First-principles data

crystal & space group & theory & remark & excess enthalpy over a mechanical mixture of Amm2 Ga4N2PSb and Amm2 Al4N2PSb [meV/atom] \\
\hline
Al2Ga2N2PSb & Amm2 & DFT-LDA & doubtful: it includes the strain energy of another functional's geometry & 4.103 \\
AlGa3N2PSb & Imm2 & HSE06 hybrid DFT & doubtful: it includes the strain energy of another functional's geometry & 3.577 \\